Calculations on Mg2PdAl in P6_3/mmc, hexagonal with HSE06 yield a N(E) within ~0.4 eV of EF of 0.270 states/eV per atom.
Calculations on Ir4SiGe in Pmc2_1, orthorhombic (1 + 1 superlattice) with optB86b-vdW yield a N(E) within ~0.4 eV of EF of 0.530 states/eV per atom.
With PBEsol, we obtain for VMoC2 in P3m1 (2 + 2 superlattice) a N(E) within ~0.4 eV of EF of 0.634 states/eV per atom.
With AM05, we obtain for Hf2Ta2WRu in Pmm2, orthorhombic (2 + 2 superlattice) a N(E) within ~0.4 eV of EF of 0.929 states/eV per atom.
Calculations on YbPtPb2 in P4/mmm with LDA yield a N(E) within ~0.4 eV of EF of 2.397 states/eV per atom.
Calculations on IrPtAl2 in R-3m, rhombohedral (2 + 2 superlattice) with PBEsol yield a N(E) within ~0.4 eV of EF of 0.459 states/eV per atom.
With PBEsol, we obtain for V2RuPt in Pmmm, orthorhombic (2 + 2 superlattice) a N(E) within ~0.4 eV of EF of 1.114 states/eV per atom.
With r²SCAN+D3(BJ), we obtain for NbS2 in P6_3/mmc, hexagonal a N(E) within ~0.4 eV of EF of 0.575 states/eV per atom.
With WC, we obtain for MgAuB4 in P6/mmm, hexagonal (2 + 2 superlattice) a N(E) within ~0.4 eV of EF of 0.274 states/eV per atom.
Calculations on Ag2Cd2InGa in Pm, monoclinic with PBEsol yield a N(E) within ~0.4 eV of EF of 0.312 states/eV per atom.
Calculations on NiAl2 in Fm-3m, cubic with HSEsol yield a N(E) within ~0.4 eV of EF of 0.337 states/eV per atom.
Calculations on SrCuSi2 in Cmcm, orthorhombic with r²SCAN+D4 yield a N(E) within ~0.4 eV of EF of 0.318 states/eV per atom.